DFT results

1. beta-Ni3Sb, r²SCAN geometry: LAK + Boltzmann transport with a constant relaxation time (remark: the same calculation in r2SCAN missed its lab check on Hall coefficients for a constant mean free path; the lattice has imaginary phonons at 295 K in one or more functionals) ordinary Hall coefficient R0 in the weak-field limit at 295 K (negative for electron-like carriers) 0.248 ×10⁻¹⁰ m³/C
2. TaCoB2 in Pnma, r2SCAN structure, axes b < a < c: LAK + Boltzmann transport with a constant relaxation time (remark: the same calculation in r2SCAN missed its lab check on Hall coefficients for a constant mean free path; a component's sign depends on the scattering that is assumed) ordinary Hall coefficient R0 at 295 K in a weak field parallel to a (negative for electron-like carriers) 5.32 ×10⁻¹⁰ m³/C, initial slope dρ_H/dB of the ordinary Hall resistivity for B ∥ b at 295 K (negative if electron-like) 3.49 ×10⁻¹⁰ m³/C, ordinary Hall coefficient R0 in the low-field limit (T = 295 K, H ∥ c, negative for electrons) -2.22 ×10⁻¹⁰ m³/C, ordinary RH at 295 K (low-field limit, directional average, negative if electron-like) 2.20 ×10⁻¹⁰ m³/C
3. LaMgCu2 intermetallic in P63/mmc, r²SCAN geometry: LAK + Boltzmann transport with a constant mean free path (remark: the same calculation in r2SCAN missed its lab check; so anisotropic that a polycrystal's value can lie far from the mean) ordinary Hall coefficient R0 at 295 K in a weak field parallel to a (negative for electron-like carriers) 2.18 ×10⁻¹⁰ m³/C, ordinary Hall coefficient R0 in the low-field limit (T = 295 K, H ∥ c, negative for electrons) 0.015 ×10⁻¹⁰ m³/C, ordinary RH at 295 K (low-field limit, directional average, negative if electron-like) 1.46 ×10⁻¹⁰ m³/C
4. ZrPdGe (zirconium palladium germanide) in Pnma, at the r2SCAN equilibrium geometry, lattice constants ordered b < a < c: HSE06 + Boltzmann transport with a constant relaxation time (remark: the same calculation in r2SCAN missed its lab check on Hall coefficients for a constant mean free path; its Fermi surface is small, so slight doping could change this greatly) ordinary Hall coefficient R0 at 295 K in a weak field parallel to a (negative for electron-like carriers) -211 ×10⁻¹⁰ m³/C, initial slope dρ_H/dB of the ordinary Hall resistivity for B ∥ b at 295 K (negative if electron-like) 106 ×10⁻¹⁰ m³/C, ordinary Hall coefficient R0 in the low-field limit (T = 295 K, H ∥ c, negative for electrons) 87.9 ×10⁻¹⁰ m³/C, ordinary RH at 295 K (low-field limit, directional average, negative if electron-like) -5.76 ×10⁻¹⁰ m³/C
5. beta′-ZnAg, r²SCAN geometry: HSE06 + Boltzmann transport with a constant mean free path (remark: the same calculation in r2SCAN missed its lab check; the mean Hall coefficient's sign depends on the scattering that is assumed) ordinary Hall coefficient R0 in the weak-field limit at 295 K (negative for electron-like carriers) 0.507 ×10⁻¹⁰ m³/C
6. YCuP2 (yttrium copper phosphide) in P4/nmm, r²SCAN geometry: r2SCAN + spin-orbit coupling + Boltzmann transport with a constant mean free path (remark: the same calculation in r2SCAN missed its lab check; the mean Hall coefficient's sign depends on the scattering that is assumed; so anisotropic that a polycrystal's value can lie far from the mean; numerically unsure, as it hardly conducts in one direction) ordinary Hall coefficient R0 at 295 K in a weak field parallel to a (negative for electron-like carriers) 1.30 ×10⁻¹⁰ m³/C, ordinary Hall coefficient R0 in the low-field limit (T = 295 K, H ∥ c, negative for electrons) 2.04 ×10⁻¹⁰ m³/C, ordinary RH at 295 K (low-field limit, directional average, negative if electron-like) 1.55 ×10⁻¹⁰ m³/C
7. Hf2Ni2Sn intermetallic in P42/mnm, r²SCAN geometry: r2SCAN + spin-orbit coupling + Boltzmann transport with a constant relaxation time (remark: the same calculation in r2SCAN missed its lab check on Hall coefficients for a constant mean free path; the mean Hall coefficient's sign depends on the scattering that is assumed) ordinary Hall coefficient R0 at 295 K in a weak field parallel to a (negative for electron-like carriers) 1.62 ×10⁻¹⁰ m³/C, ordinary Hall coefficient R0 in the low-field limit (T = 295 K, H ∥ c, negative for electrons) 15.2 ×10⁻¹⁰ m³/C, ordinary RH at 295 K (low-field limit, directional average, negative if electron-like) 6.15 ×10⁻¹⁰ m³/C
8. YCuSb2 in P4/nmm, r2SCAN structure: r2SCAN + Boltzmann transport with a constant relaxation time (remark: this method missed its lab check on Hall coefficients for a constant mean free path; the mean Hall coefficient's sign depends on the scattering that is assumed; so anisotropic that a polycrystal's value can lie far from the mean) ordinary Hall coefficient R0 at 295 K in a weak field parallel to a (negative for electron-like carriers) -5.93 ×10⁻¹⁰ m³/C, ordinary Hall coefficient R0 in the low-field limit (T = 295 K, H ∥ c, negative for electrons) 1.05 ×10⁻¹⁰ m³/C, ordinary RH at 295 K (low-field limit, directional average, negative if electron-like) -3.61 ×10⁻¹⁰ m³/C